1. Bi2TeSe in P3m1: GFN1-xTB (tight binding) (remark: without LO-TO splitting) top optical phonon 210 cm⁻¹